1. isolated system of one neutral magnesium atom and one neutral indium atom, most stable electronic state found, plus sign indicates excess positive charge on the In side: scalar-relativistic r2SCAN dipole at 0.2 Å internuclear separation -1.05 D, dipole at 0.25 Å internuclear separation -1.91 D, dipole at 0.3 Å internuclear separation 0.50 D, dipole at 0.35 Å internuclear separation -0.42 D, dipole at 0.4 Å internuclear separation 0.04 D, dipole at 0.45 Å internuclear separation 0.43 D
2. an isolated pair of neutral In and Ir atoms, lowest electronic state found, positive if the Ir end is positive: scalar-relativistic r2SCAN dipole at 0.4 Å internuclear separation 1.14 D, dipole at 0.45 Å internuclear separation 0.81 D, dipole at 0.5 Å internuclear separation 1.89 D, dipole at 0.6 Å internuclear separation 0.53 D, dipole at 0.7 Å internuclear separation -0.29 D, dipole at 0.8 Å internuclear separation -0.01 D
3. gaseous SiMe3(CF3): PBE0-D3(BJ) dipole moment of the molecule, μ 3.09 D, E_HOMO -8.81 eV, calculated frontier orbital energy gap 8.47 eV, E_ZPE 328.3 kJ/mol, standard molar entropy S°_m(298 K) 418 J/(mol K), harmonic IR peak position of the most intense band 1104 cm⁻¹
4. gaseous CuCp(PEt3): PBE0-D3(BJ) dipole moment of the molecule, μ 5.00 D, E_HOMO -5.37 eV, calculated frontier orbital energy gap 5.06 eV, E_ZPE 745.1 kJ/mol, standard molar entropy S°_m(298 K) 561 J/(mol K), harmonic IR peak position of the most intense band 782 cm⁻¹
5. gaseous MoOCl(OtBu), name: (tert-butoxo)chlorooxomolybdenum: ωB97M-V without VV10//ωB97X-D3(BJ) permanent dipole moment (PDM) 4.23 D
6. gaseous Co(triaz)3, triaz: 1,3-diisopropyltriazenido: PBE0-D3(BJ) dipole moment of the molecule, μ 0.18 D, E_HOMO -5.84 eV, calculated frontier orbital energy gap 4.96 eV, E_ZPE 1622.9 kJ/mol, standard molar entropy S°_m(298 K) 852 J/(mol K), harmonic IR peak position of the most intense band 1437 cm⁻¹
7. gaseous SeBr, name: selenium monobromide: ωB97M-V without VV10//ωB97X-D3(BJ) permanent dipole moment (PDM) 0.38 D
8. gaseous [BMe2(NMe2)]2: PBE0-D3(BJ) dipole moment of the molecule, μ 0.75 D, E_HOMO -7.19 eV, calculated frontier orbital energy gap 6.92 eV, E_ZPE 865.5 kJ/mol, standard molar entropy S°_m(298 K) 477 J/(mol K), harmonic IR peak position of the most intense band 1035 cm⁻¹
9. gaseous Rh2(C11H19N2)4 (C11H19N2 has SMILES CC(C)(C)c1cc(C(C)(C)C)[n-]n1), from the crystal with space group C2/c, 2 formula units per primitive cell: rev-vdW-DF2 magnitude of the molecular dipole 0.00 D, lowest harmonic vibrational wavenumber 24 cm⁻¹, average rhodium–nitrogen bond length 2.060 angstrom, mean bridged Rh-Rh distance 2.314 Å
10. gaseous GeH3(NMe2): PBE0-D3(BJ) dipole moment of the molecule, μ 0.47 D, E_HOMO -6.27 eV, calculated frontier orbital energy gap 6.01 eV, E_ZPE 276.1 kJ/mol, standard molar entropy S°_m(298 K) 336 J/(mol K), harmonic IR peak position of the most intense band 2950 cm⁻¹
11. gaseous Si(NEt2)(OMe)3, name: (diethylamino)trimethoxysilane: ωB97M-V without VV10//ωB97X-D3(BJ) permanent dipole moment (PDM) 1.00 D
12. gaseous OF2, name: oxygen difluoride: ωB97M-V without VV10//ωB97X-D3(BJ) permanent dipole moment (PDM) 0.30 D
13. isolated system of one neutral potassium atom and one neutral titanium atom, most stable electronic state found, plus sign indicates excess positive charge on the Ti side: scalar-relativistic r2SCAN dipole at 0.5 Å internuclear separation 1.00 D, dipole at 0.6 Å internuclear separation 0.30 D, dipole at 0.7 Å internuclear separation 0.95 D, dipole at 0.8 Å internuclear separation 1.05 D, dipole at 0.9 Å internuclear separation 0.84 D, dipole at 1 Å internuclear separation 0.28 D
14. gaseous Ti(NCO)4: PBE0-D3(BJ) dipole moment of the molecule, μ 0.01 D, E_HOMO -9.04 eV, calculated frontier orbital energy gap 5.50 eV, E_ZPE 141.9 kJ/mol, standard molar entropy S°_m(298 K) 494 J/(mol K), harmonic IR peak position of the most intense band 2323 cm⁻¹
15. gaseous BiCl2(OH): PBE0-D3(BJ) dipole moment of the molecule, μ 2.70 D, E_HOMO -8.78 eV, calculated frontier orbital energy gap 6.84 eV, E_ZPE 39.2 kJ/mol, standard molar entropy S°_m(298 K) 357 J/(mol K), harmonic IR peak position of the most intense band 216 cm⁻¹
16. gaseous Hf(OMe), name: methoxohafnium: ωB97M-V without VV10//ωB97X-D3(BJ) permanent dipole moment (PDM) 1.03 D